Computed values

With LDA, we obtain for Sr2LuBiO6 (Fm-3m, no. 225) an orientationally averaged electronic relative permittivity εr,∞ of 4.665, an orientationally averaged refractive index in the long-wavelength limit of 2.160 and an optical anisotropy Δn (ne − no) of 0.000.

Calculations on CdS (R3m) with PBEsol+U (remark: doubtful) yield an orientationally averaged electronic relative permittivity εr,∞ of 6.382 and an orientationally averaged refractive index in the long-wavelength limit of 2.526. In the lab, CdS (P63mc) shows an electronic permittivity of 5.38. In the lab, CdS (wurtzite, P63mc) shows a refractive index of 2.506 (at 589 nm, 293 K).

With PBEsol, we obtain for NaLiZnSe2 (P3m1, no. 156) (remark: doubtful) an orientationally averaged electronic relative permittivity εr,∞ of 5.816 and an orientationally averaged refractive index in the long-wavelength limit of 2.412.

Calculations on Ba2CaS3 (P-3m1) with r2SCAN yield an orientationally averaged electronic relative permittivity εr,∞ of 4.519, an orientationally averaged refractive index in the long-wavelength limit of 2.126 and an optical anisotropy Δn (ne − no) of 0.013.

With PBEsol, we obtain for CdSiAsP (I2_12_12_1, no. 24) (remark: doubtful) an orientationally averaged electronic relative permittivity εr,∞ of 12.23 and an orientationally averaged refractive index in the long-wavelength limit of 3.498.

With SOGGA, we obtain for ZnCdSn3O8 (Cm, no. 8) (remark: doubtful) an orientationally averaged electronic relative permittivity εr,∞ of 4.369 and an orientationally averaged refractive index in the long-wavelength limit of 2.090.

With PBEsol, we obtain for BaYAgSTeSe (Cmc2_1, no. 36) an orientationally averaged electronic relative permittivity εr,∞ of 8.204 and an orientationally averaged refractive index in the long-wavelength limit of 2.864.

Calculations on Ac2PH2Br (P-3m1, no. 164) with PBEsol yield an orientationally averaged electronic relative permittivity εr,∞ of 7.844 and an orientationally averaged refractive index in the long-wavelength limit of 2.801.

Calculations on NaAgCdSnS4 (I-4, no. 82) (on the lattice of NaAgZnSnS4) with PBEsol (remark: doubtful) yield an orientationally averaged electronic relative permittivity εr,∞ of 6.337 and an orientationally averaged refractive index in the long-wavelength limit of 2.517.

With r2SCAN+D3(BJ), we obtain for CsNbCl6 (R-3m) an orientationally averaged electronic relative permittivity εr,∞ of 3.270, an orientationally averaged refractive index in the long-wavelength limit of 1.808 and an optical anisotropy Δn (ne − no) of -0.030.

With r2SCAN+D3(BJ)-ATM, we obtain for NaLi2Nb3O6 (Cm, no. 8) an orientationally averaged electronic relative permittivity εr,∞ of 7.961 and an orientationally averaged refractive index in the long-wavelength limit of 2.822.

With PBEsol, we obtain for Li2HgSiSe4 (I-42m, no. 121) an orientationally averaged electronic relative permittivity εr,∞ of 6.960 and an orientationally averaged refractive index in the long-wavelength limit of 2.638.

Calculations on monoclinic aluminium niobate (C2/m, no. 12) (+3% uniaxial strain along [010]) with r2SCAN+D3(BJ) yield an orientationally averaged electronic relative permittivity εr,∞ of 3.930 and an orientationally averaged refractive index in the long-wavelength limit of 1.982.

Calculations on monoclinic wolframite scandium niobate (-1% uniaxial strain along [001]) with AK13 yield an orientationally averaged electronic relative permittivity εr,∞ of 5.013 and an orientationally averaged refractive index in the long-wavelength limit of 2.239.

With PBEsol, we obtain for KRhSe2 (R-3m, no. 166) (remark: doubtful) an orientationally averaged electronic relative permittivity εr,∞ of 12.65, a lattice thermal conductivity at 300 K, averaged over x, y and z of 5.239 W m-1 K-1, a κL (⊥ c, 300 K) of 6.711 W m-1 K-1, a κL along the c axis at 300 K of 2.295 W m-1 K-1, a Tr(κL)/3 at 300 K with zero isotopic mass variance of 5.324 W m-1 K-1 and an orientationally averaged refractive index in the long-wavelength limit of 3.557.

Calculations on LiHg2BSe4 (I-4) (+3% biaxial strain in the (001) plane) with r2SCAN+D3(BJ)-ATM (remark: doubtful) yield an orientationally averaged electronic relative permittivity εr,∞ of 8.956 and an orientationally averaged refractive index in the long-wavelength limit of 2.993.

Calculations on rock-salt SrS (Fm-3m) with PBEsol yield an orientationally averaged electronic relative permittivity εr,∞ of 4.848, an orientationally averaged refractive index in the long-wavelength limit of 2.202 and an optical anisotropy Δn (ne − no) of 0.000. Measurements on it find an electronic permittivity of 4.36 (rock-salt) and a refractive index of 2.107 (at 589 nm, 298 K).

Calculations on RbKCd2Cl4Br2 (I4/mmm, no. 139) with PBEsol yield an orientationally averaged electronic relative permittivity εr,∞ of 3.594 and an orientationally averaged refractive index in the long-wavelength limit of 1.896.

Calculations on Cs2SnCl3I (I4mm, no. 107) with LDA (remark: doubtful) yield an orientationally averaged electronic relative permittivity εr,∞ of 4.279, an orientationally averaged refractive index in the long-wavelength limit of 2.068 and a wavenumber of the lowest-lying optical phonon at the Brillouin zone centre (negative if imaginary) of 20.09 1/cm.

With PBEsol+D3(BJ), we obtain for KAuSeS (Pmc2_1, no. 26) (remark: doubtful) an orientationally averaged electronic relative permittivity εr,∞ of 7.287 and an orientationally averaged refractive index in the long-wavelength limit of 2.700.

Calculations on K2Cd2STe2 (C2/m) with PBEsol yield an orientationally averaged electronic relative permittivity εr,∞ of 5.979 and an orientationally averaged refractive index in the long-wavelength limit of 2.445.

Calculations on BaCu2TiTe3Se (P1, no. 1) with r2SCAN (remark: doubtful) yield an orientationally averaged electronic relative permittivity εr,∞ of 9.215 and an orientationally averaged refractive index in the long-wavelength limit of 3.036.

With PBEsol, we obtain for Fr4Na4Te3Se (I4mm) an orientationally averaged electronic relative permittivity εr,∞ of 4.760, an orientationally averaged refractive index in the long-wavelength limit of 2.182 and an optical anisotropy Δn (ne − no) of -0.020.

With PBEsol, we obtain for Mg2Cd2SeS3 (P1) an orientationally averaged electronic relative permittivity εr,∞ of 5.653 and an orientationally averaged refractive index in the long-wavelength limit of 2.378.

Calculations on MgAs2 (I4_122, no. 98) with PBEsol (remark: doubtful) yield an orientationally averaged electronic relative permittivity εr,∞ of 11.96, a lattice thermal conductivity at 300 K, averaged over x, y and z of 4.224 W m-1 K-1, a κL (⊥ c, 300 K) of 3.529 W m-1 K-1, a κL along the c axis at 300 K of 5.614 W m-1 K-1, a Tr(κL)/3 at 300 K with zero isotopic mass variance of 4.248 W m-1 K-1 and an orientationally averaged refractive index in the long-wavelength limit of 3.458.

Calculations on FrAu3S2 (C2/m, no. 12) with PBEsol yield an orientationally averaged electronic relative permittivity εr,∞ of 5.934 and an orientationally averaged refractive index in the long-wavelength limit of 2.436.

Calculations on Ba2AuP (Fm-3m, no. 225) with PBEsol (remark: doubtful) yield an orientationally averaged electronic relative permittivity εr,∞ of 20.45 and an orientationally averaged refractive index in the long-wavelength limit of 4.522.

With r2SCAN, we obtain for ScBi3S6 (R-3) an orientationally averaged electronic relative permittivity εr,∞ of 9.299, an orientationally averaged refractive index in the long-wavelength limit of 3.049 and an optical anisotropy Δn (ne − no) of -0.191.

Calculations on AGS (R3m, no. 160) with PBEsol (remark: doubtful) yield an orientationally averaged electronic relative permittivity εr,∞ of 9.890 and an orientationally averaged refractive index in the long-wavelength limit of 3.145. Experimentally, AgGaS2 (chalcopyrite, I-42d) has an electronic permittivity of 5.7 and a refractive index of 2.32.

Calculations on scandium sesquisulfide (C2/m, no. 12) with PBEsol (remark: doubtful) yield an orientationally averaged electronic relative permittivity εr,∞ of 8.490 and an orientationally averaged refractive index in the long-wavelength limit of 2.914.

With r2SCAN+D3(BJ)-ATM, we obtain for Rb2Li2MgZnSe4 (C222, no. 21) an orientationally averaged electronic relative permittivity εr,∞ of 4.233 and an orientationally averaged refractive index in the long-wavelength limit of 2.057.

Calculations on Ba5PbSr2Ta4O18 (P-6, no. 174) with PBEsol yield an orientationally averaged electronic relative permittivity εr,∞ of 4.266, an orientationally averaged refractive index in the long-wavelength limit of 2.065 and an optical anisotropy Δn (ne − no) of -0.165.